Calculated properties

According to r2SCAN+rVV10, a FeNi6(10-11) slab (space group R-3, No. 148) (8.2 Å thick layer) has an E_vac − E_F of 4.52 eV. According to BEEF-vdW, the (010) surface of In4AsSb3 (space group C2/m) (10.4 Å film) has an E_vac − E_F of 4.62 eV.